Calculated properties

Crystal & System & Theory & Remark & Result \\
\hline
thermal ALD of Ni on Ni(111) from Ni(EtCp)2, then O3, then H2 & doses: 10 Pa for 2 s then 100 Pa for 10 s then 100 Pa for 10 s, with 5 s purges & a mean-field microkinetic model on RPBE//rev-vdW-DF2 (worse than guessing on published processes) & this model missed its lab check; the model has no sink for the precursor's carbon, so any that stays limits growth; no growth of Ni; that may be false, as this functional puts deposition too far uphill & net Ni GPC at 100 °C 0.00 atoms/nm²; net Ni GPC at 200 °C 0.00 atoms/nm²; net Ni GPC at 300 °C 0.00 atoms/nm²; net Ni GPC at 400 °C 0.00 atoms/nm² \\
thermal ALD of NiSi on Ni/Si-terminated NiSi(010) (axes b < a < c) from NiCp2, then SiH2I2 & doses: 10 Pa for 2 s then 100 Pa for 10 s, with 5 s purges & a mean-field microkinetic model on RPBE//rev-vdW-DF2 (worse than guessing on published processes) & this model missed its lab check; may include a sideways shift of the top layer, which this method favours; growth from the precursor alone may be false; the model has no sink for the precursor's carbon, so any that stays limits growth; some by-products' volatility is assumed; no growth of NiSi; that may be false, as this functional puts deposition too far uphill & net Ni GPC at 100 °C 0.00 atoms/nm²; net Si GPC at 100 °C 0.00 atoms/nm²; net Ni GPC at 200 °C 0.0078 atoms/nm²; net Si GPC at 200 °C 0.0078 atoms/nm²; net Ni GPC at 300 °C 0.014 atoms/nm²; net Si GPC at 300 °C 0.016 atoms/nm² \\